Calculated properties

At the level of a mean-field microkinetic model on optB88-vdW//rev-vdW-DF2 (worse than guessing on published processes), Pt(acac)2-based thermal ALD of platinum on platinum (111) with O2 as the reactant gas (doses: 10 Pa for 2 s then 100 Pa for 10 s, with 5 s purges, acac: acetylacetonate) (remark: this model missed its lab check; the model has no sink for the precursor's carbon, so any that stays limits growth; self-limited growth) shows a net Pt GPC at 300 °C of 4.8 atoms/nm².